crystal, symmetry, system, functional, relaxation volume of one O interstitial [Å^3], change in total magnetization of the cell upon insertion of one O atom [μ_B], absolute value of the volume change upon addition of a single oxygen atom [Å^3]
FeNi3CsO8, R-3m, oxygen self-interstitial, r2SCAN+U, 5.1, 1.34, 5.1